DFT results

| compound | symmetry | system | functional | remark | ΔH_f [eV per atom] |
|---|---|---|---|---|---|
| Sn2Hf2Se3S5 | No. 8 | 2D sheet, thickness 1 layer | DFT-PBE | doubtful: it includes the strain energy of another functional's geometry | -0.9 |
| NiCo2Ir | No. 156 | - | PET-OMat-S (machine-learned potential) | - | 0.1 |
| SiGe5N8 | R-3m | - | DFT-PBEsol | - | -0.3 |
| NbWS2Se2 | Pm | sheet, 1 layer | MACE-MPA-0 (machine-learned potential) | doubtful: it includes the strain energy of another functional's geometry | -0.8 |